When thermal ALD of Rh on Rh(111) from Rh(MeCp)(chd), then HCOOH (doses: 10 Pa for 2 s then 100 Pa for 10 s, with 5 s purges, chd: 1,3-cyclohexadiene) is calculated with a mean-field microkinetic model on rev-vdW-DF2 (worse than guessing on published processes) (remark: this model missed its lab check; the model has no sink for the precursor's carbon, so any that stays limits growth; no growth of Rh, with solid C favoured; that may be false, as this functional puts deposition too far uphill), the net areal density of Rh atoms added per cycle at 100 °C is 0.00 atoms/nm², the net areal density of Rh atoms added per cycle at 200 °C is 0.00 atoms/nm² and the net areal density of Rh atoms added per cycle at 300 °C is 0.00 atoms/nm².